{"compound": "Al7BN8", "space_group": "No. 8", "system": "Li_Al center, ordered-alloy cell, site 4b, N coordination number 4, mean interatomic distance to these N atoms 1.90 Å", "method": "DD-RSH-CAM", "remark": "this charge state isn't settled", "distance from the Li atom to its nearest neighbour, N (charge +4) [Å]": 1.93, "displacement of the Li atom from the lattice site (charge +4) [Å]": 1.46, "distance from the Li atom to its nearest neighbour, N (charge +2) [Å]": 1.82, "displacement of the Li atom from the lattice site (charge +2) [Å]": 0.32, "distance from the Li atom to its nearest neighbour, N (charge +1) [Å]": 1.85, "displacement of the Li atom from the lattice site (charge +1) [Å]": 0.23}